Calculated properties

1. NiSi(001) surface (Pmmn, no. 59), slab thickness = 14.0 Å: r2SCAN mean density of states in a window of roughly ±0.2 eV centred on EF 0.376 states/eV per atom
2. B2NAs (Pm, no. 6), neutral N-on-As antisite defect (site 1 of 3), 24 atoms/cell: PBEsol mean density of states in a window of roughly ±0.4 eV centred on EF 0.166 states/eV per atom
3. Al4As3P (P-43m): RPBE incompressibility 67 GPa
4. NiFe (C2), (100) surface, 4.0 Å film: PET-OMat-S (machine-learned potential) surface energy σ 2.0 J/m^2